Al4NP2As [#25] by LDA -> ΔHf -0.6 eV atom⁻¹
TaPt2 [#71] by rVV10 -> ΔHf -0.7 eV atom⁻¹
Hf2Zr4Ni3Ru3 [#139] by LDA (remark: doubtful: it includes the strain energy of another functional's geometry) -> ΔHf -0.5 eV atom⁻¹
Ag3Pt [#139] by PBEsol -> ΔHf 0.0 eV atom⁻¹
NbRhPtCu [#119] by PBEsol -> ΔHf -0.5 eV atom⁻¹
Ti3N [#167] by r2SCAN -> ΔHf -1.1 eV atom⁻¹
GePb3C3Sn [#25] by LDA (remark: doubtful: it includes the strain energy of another functional's geometry) -> ΔHf 1.2 eV atom⁻¹
ScAuO2 [#166] by SCAN -> ΔHf -2.5 eV atom⁻¹
Ni3Si2 [#166] by PBEsol -> ΔHf -0.5 eV atom⁻¹ [lab value: Ni3Si2 (Cmc21): formation enthalpy = -0.4815 eV/atom (298 K)]
BaN3Cl [#11] by LDA (remark: doubtful: it includes the strain energy of another functional's geometry) -> ΔHf -1.2 eV atom⁻¹
ordered In0.5Al0.5S [#140] by LDA (remark: doubtful: it includes the strain energy of another functional's geometry) -> ΔHf -0.9 eV atom⁻¹
Cs2KMoBr6 [Fm-3m] by r2SCAN -> ΔHf -1.7 eV atom⁻¹
V6GaSb [#200] by PBEsol -> ΔHf -0.2 eV atom⁻¹
Ga5N4Sb [#160] by r²SCAN+SOC -> ΔHf -0.4 eV atom⁻¹
YLuCo4Ge4 [Cmmm] by r2SCAN -> ΔHf -0.5 eV atom⁻¹
AgTl2AlF6 [#225] by WC -> ΔHf -2.3 eV atom⁻¹